Computed values

compound  symmetry  functional  result
La2AuAl6Ge4  R-3m  r²SCAN  shortest Al–Ge distance 2.55 Å; shortest Au–Al distance 2.58 Å; shortest La–Ge distance 3.10 Å
Y2NiIr  P2_1/m, no. 11  r²SCAN  CIELAB lightness L* 81; colour parameter a* 0.00; color parameter b* 2; chroma in the CIE L*a*b* colour space 2
SrLa7  Fm-3m  r²SCAN  cell volume per atom 38.8 Å³ per atom
C32H30Ag2N4O8  P-1, no. 2  r2SCAN+rVV10  bulk modulus B0 26 GPa